Simulation summary

r2SCAN+rVV10 run on non-polar orthorhombic (Pbcn) Hf0.75Zr0.25O2 with Ti on 6.25% of the cation sites, stress-free, one quasi-random Hf23Zr7Ti2O64 cell finished: ECN of Ti = 5.6, mean bond length at Ti sites = 1.967 Å, ECN of Hf = 5.8, mean bond length at Hf sites = 2.079 Å, ECN of Zr = 5.8, mean bond length at Zr sites = 2.095 Å